Calculated properties

Q: What does r2SCAN give for an As substitutional on N neighboring a Li substitutional on Ga in wurtzite gallium nitride [P6₃mc] (charge -2) (remark: such values missed their lab check)?
A: The N 1s ΔBE (initial state, defective minus perfect crystal, 3-atom average at 2.4 Å from the defect center) is -1.94 eV and the initial-state N 1s core-level binding energy shift relative to the pristine crystal for an atom 3.7 Å from the defect center is -0.68 eV.